Relaxed structures from a DFT study of SrCp2 adsorbed on bare Cu(111)

They can include metastable forms and reference structures, such as a clean host or a free molecule. Learned potentials proposed many of the starting structures, and made any amorphous part.

A slab (C10Cu64H10Sr), relaxed in r2SCAN+rVV10 with the first 32 atoms held:
85
Lattice="10.07 0 0 -5.035 8.7209 0 0 0 27" pbc="T T F"
Cu 0 1.454 5
Cu 2.518 1.454 5
Cu 5.035 1.454 5
Cu 7.553 1.454 5
Cu -1.259 3.634 5
Cu 1.259 3.634 5
Cu 3.776 3.634 5
Cu 6.294 3.634 5
Cu -2.518 5.814 5
Cu 0 5.814 5
Cu 2.518 5.814 5
Cu 5.035 5.814 5
Cu -3.776 7.994 5
Cu -1.259 7.994 5
Cu 1.259 7.994 5
Cu 3.776 7.994 5
Cu 1.259 0.727 7.056
Cu 3.776 0.727 7.056
Cu 6.294 0.727 7.056
Cu 8.811 0.727 7.056
Cu 0 2.907 7.056
Cu 2.518 2.907 7.056
Cu 5.035 2.907 7.056
Cu 7.553 2.907 7.056
Cu -1.259 5.087 7.056
Cu 1.259 5.087 7.056
Cu 3.776 5.087 7.056
Cu 6.294 5.087 7.056
Cu -2.518 7.267 7.056
Cu 0 7.267 7.056
Cu 2.518 7.267 7.056
Cu 5.035 7.267 7.056
Cu 2.493 0.007 9.119
Cu 4.981 0.01 9.133
Cu 7.511 0.022 9.101
Cu 10.031 0.018 9.089
Cu 1.214 2.212 9.103
Cu 3.743 2.204 9.085
Cu 6.261 2.204 9.09
Cu 8.769 2.203 9.094
Cu -0.031 4.36 9.082
Cu 2.465 4.376 9.121
Cu 5 4.384 9.097
Cu 7.517 4.384 9.094
Cu -1.313 6.588 9.093
Cu 1.236 6.572 9.067
Cu 3.74 6.561 9.101
Cu 6.254 6.558 9.096
Cu -0.037 5.844 10.994
Cu -0.064 1.467 11.102
Cu 2.472 1.491 11.064
Cu 5.004 1.504 11.101
Cu 7.503 1.482 11.128
Cu -1.31 3.666 11.134
Cu 3.74 3.669 11.12
Cu 6.255 3.669 11.14
Cu -2.562 5.837 11.128
Cu 2.465 5.848 11.137
Cu 4.985 5.84 11.134
Cu -3.843 8.012 11.111
Cu 1.221 8.014 11.143
Cu 3.723 8.019 11.141
Cu 1.199 3.672 11.238
Cu -1.295 8.001 11.327
H 3.275 0.442 12.983
H 1.669 2.616 13.129
C -1.4 8.419 13.706
C 1.218 3.203 13.93
Sr -0.178 5.74 13.872
H 5.696 0.465 14.115
H -0.809 2.283 14.108
H -3.305 7.39 14.258
C -0.179 8.582 14.431
C -0.056 2.951 14.507
C -2.281 7.631 14.507
H 2.952 4.407 14.648
C 1.933 4.073 14.793
C -0.308 7.895 15.641
C -0.121 3.659 15.719
C -1.607 7.306 15.688
C 1.109 4.348 15.897
H -0.949 3.651 16.415
H 0.437 7.84 16.423
H -2.01 6.732 16.511
H 1.375 4.954 16.752

A slab (C10Cu64H10Sr), relaxed in r2SCAN+rVV10 with the first 32 atoms held:
85
Lattice="10.07 0 0 -5.035 8.7209 0 0 0 27" pbc="T T F"
Cu 0 1.454 5
Cu 2.518 1.454 5
Cu 5.035 1.454 5
Cu 7.553 1.454 5
Cu -1.259 3.634 5
Cu 1.259 3.634 5
Cu 3.776 3.634 5
Cu 6.294 3.634 5
Cu -2.518 5.814 5
Cu 0 5.814 5
Cu 2.518 5.814 5
Cu 5.035 5.814 5
Cu -3.776 7.994 5
Cu -1.259 7.994 5
Cu 1.259 7.994 5
Cu 3.776 7.994 5
Cu 1.259 0.727 7.056
Cu 3.776 0.727 7.056
Cu 6.294 0.727 7.056
Cu 8.811 0.727 7.056
Cu 0 2.907 7.056
Cu 2.518 2.907 7.056
Cu 5.035 2.907 7.056
Cu 7.553 2.907 7.056
Cu -1.259 5.087 7.056
Cu 1.259 5.087 7.056
Cu 3.776 5.087 7.056
Cu 6.294 5.087 7.056
Cu -2.518 7.267 7.056
Cu 0 7.267 7.056
Cu 2.518 7.267 7.056
Cu 5.035 7.267 7.056
Cu 2.501 0.014 9.129
Cu 4.968 0.019 9.1
Cu 7.529 0.029 9.075
Cu 10.026 0.024 9.095
Cu 1.225 2.203 9.091
Cu 3.74 2.205 9.095
Cu 6.257 2.2 9.094
Cu 8.772 2.204 9.094
Cu -0.038 4.385 9.099
Cu 2.482 4.381 9.102
Cu 4.997 4.38 9.1
Cu 7.514 4.377 9.09
Cu 1.22 6.546 9.071
Cu -1.294 6.583 9.136
Cu 3.737 6.569 9.107
Cu 6.256 6.559 9.088
Cu 1.221 8.008 11.013
Cu -0.041 1.492 11.107
Cu 2.471 1.499 11.119
Cu 4.993 1.483 11.12
Cu 7.502 1.479 11.135
Cu -1.306 3.664 11.12
Cu 1.212 3.664 11.137
Cu 3.73 3.663 11.135
Cu 6.243 3.65 11.141
Cu -2.582 5.814 11.097
Cu -0.032 5.834 11.142
Cu 2.467 5.843 11.138
Cu 4.981 5.835 11.128
Cu -3.844 8.017 11.08
Cu 3.715 8.026 11.173
Cu -1.278 8.023 11.35
H -2.513 7.615 12.955
H 4.76 8.262 13.494
C -1.671 7.802 13.637
H -1.129 2.085 13.722
Sr 1.213 8.525 13.9
H -0.989 5.705 14.032
H 2.958 1.201 14.231
C 4.057 8.635 14.232
C 8.659 1.26 14.366
C -1.046 6.734 14.362
C 3.413 0.248 14.466
C 3.546 7.9 15.325
C 7.887 1.352 15.542
H 3.737 6.855 15.529
C -0.611 7.244 15.584
C -0.967 8.627 15.649
H 7.445 2.254 15.942
C 7.847 0.069 16.139
H -0.111 6.685 16.364
H 4.251 0.564 16.487
H 2.329 8.54 17.074
